First-principles data

## CuSbAs2 in I-42d, (101) surface
r2SCAN+rVV10 results
surface energy: 0.61 J m-2